Simulation summary

The Y 3d core level of YSi2 (P6/mmm) (reference: yttrium, in space group 194) was studied in r2SCAN, where its binding energy relative to the Fermi level equals 156.20 eV, its XPS binding energy shift equals 0.40 eV, its core-level shift in the initial-state approximation equals 0.20 eV and its final-state screening contribution to the chemical shift equals 0.19 eV.
Within r2SCAN, the inner-shell 3d electrons of Pd atoms in cubic ScMgPdGa (F4̄3m) (reference: palladium, in space group 225) is found to have a binding energy relative to the Fermi level of 336.36 eV, a XPS binding energy shift of 1.28 eV, a core-level shift in the initial-state approximation of 0.64 eV and a final-state screening contribution to the chemical shift of 0.65 eV.
Within HSE06, the inner-shell 3d5/2 electrons of Pd atoms in cubic PdAsS (P2₁3) is found to have a binding energy relative to the Fermi level of 334.37 eV.
Within r2SCAN, the inner-shell 3d electrons of Nb atoms in hexagonal NbCrGe (P6̄2m) (reference: niobium, in space group 229) is found to have a binding energy relative to the Fermi level of 203.32 eV, a XPS binding energy shift of 1.02 eV, a core-level shift in the initial-state approximation of 1.17 eV and a final-state screening contribution to the chemical shift of -0.15 eV.
Within r2SCAN, the Ni 2p core level of Ni (Fm-3m) (reference: NiAl, in space group 221) is found to have a binding energy relative to the Fermi level of 852.20 eV, a XPS binding energy shift of -0.60 eV, a core-level shift in the initial-state approximation of 0.21 eV and a final-state screening contribution to the chemical shift of -0.81 eV.
The Al 2p3/2 core level of SrAl2 (Imma) was studied in HSE06, where its binding energy relative to the Fermi level equals 72.68 eV.
The inner-shell 2p electrons of Si atoms in η-phase (Nb₃Ni₂Si) (reference: silicon, in space group 227) was studied in r2SCAN, where its binding energy relative to the Fermi level equals 98.85 eV, its XPS binding energy shift equals 0.06 eV, its core-level shift in the initial-state approximation equals 0.15 eV and its final-state screening contribution to the chemical shift equals -0.09 eV.
The inner-shell 3d5/2 electrons of Sr atoms in tetragonal Sr₂Sc₂Si₂O (I4/mmm) was studied in HSE06 (remark: The crystal has few states at the Fermi level, so the lifted electron may raise that level in the supercell, and the energy with it. In r2SCAN such crystals' lines lay up to 0.8 eV above those with the electron taken out), where its binding energy relative to the Fermi level equals 132.36 eV.